| crystal | symmetry | case | functional | remark | result |
|---|---|---|---|---|---|
| Ge₇S₃SeTe₃ | P1, triclinic | neutral selenium-on-sulfur antisite defect (site 2 of 3), 70-atom simulation cell, with respect to the elemental phases | r2SCAN | doubtful: it includes the strain energy of another functional's geometry | formation energy 0.06 eV |
| In₃AlP₂Sb₂ | Fmm2, orthorhombic | neutral interstitial antimony, 32-atom simulation cell, with respect to the elemental phases | optB88-vdW | doubtful: it includes the strain energy of another functional's geometry | formation energy 3.27 eV |
| KNaPH | P3m1 | - | TM | - | electron effective mass 0.27 m_e |
| Y₂AsSb (11-20) surface | P6₃/mmc, hexagonal | 10.4 Å thick film | PET-MAD-S 1.6 (machine-learned potential) | - | surface energy 1.18 J/m2 |
| Hf₂TaS₅Te | P3m1, trigonal | neutral interstitial hafnium, 36-atom simulation cell, with respect to the elemental phases | PET-OMat-S (machine-learned potential) | doubtful: it includes the strain energy of another functional's geometry | formation energy -1.25 eV |
| WMoVSe₆ | - | neutral selenium vacancy (next to 1 V and 2 W) in a sheet, 27 atoms/cell | BEEF-vdW | doubtful | ionization potential 5.42 eV |
| Ca₂MnO₄ (dicalcium manganate) | Pbam, orthorhombic | (010) surface plane, 9.2 Å thick film | MACE-MPA-0 (machine-learned potential) | - | surface energy 1.51 J/m2 |
| MgCu₂Zn₄ (101) surface | I4/mmm, tetragonal | 7.7 Å thick film | PBEsol | - | density of states within about 0.2 eV of the Fermi level 0.370 states/eV per atom |
| Ca5Zn4Ge | - | (110) film, about 10 Å thick (on the ordered crystal's own axes), with Sr for the outermost Ca | r2SCAN | - | work function 2.73 eV |
| Mg₄Ag₄Bi₃Sb | I4mm, tetragonal | - | HSE06 | doubtful: it includes the strain energy of another functional's geometry | formation energy -0.20 eV/atom |
| RuNi2Cu | Cm | Pt substituting for Cu, 1 in 9 | PBEsol | doubtful | net spin moment of the cell 6.098 μB |
| L21 NbRu₂Al | - | manganese on the niobium site, 1 of 8 replaced | OFR2 | doubtful: it includes the strain energy of another functional's geometry | substitution energy 0.95 eV |
| Sc₁₀Ga₃As₃ | P-62m, hexagonal | - | PET-OMAD-S (machine-learned potential) | - | formation energy -0.90 eV/atom |
| SnSi₈C | Cm, monoclinic | neutral silicon vacancy (site 1 of 8), 30-atom simulation cell, with respect to the elemental phases | BLYP | doubtful: it includes the strain energy of another functional's geometry | formation energy 0.84 eV |
| Ga₄TeSe₃ | Pmn2₁, orthorhombic | aluminum on the gallium site (site 3 of 4), 1 of 16 replaced | Hartree-Fock | - | calculated widest gap near the Fermi level 6.938 eV; calculated gap between filled and empty levels 6.938 eV |
| Al₅N₃O₃ | Pmm2, orthorhombic | neutral interstitial oxygen, 44 atoms/cell | r2SCAN | - | calculated widest gap near the Fermi level 4.039 eV; calculated gap between filled and empty levels 4.039 eV |